First-principles data

At the HSE06 level, KZnP in P63/mmc shows a calculated VBM–CBM gap of 1.76 eV.
According to r²SCAN, LaScZn2 in P4/mmm, No. 123 (without spin polarization) has a calculated VBM–CBM gap of 0.00 eV.